Calculated properties

When NaAgSe (#194) is calculated with PET-MAD-S 1.6 (machine-learned potential), the bulk modulus is 34 GPa.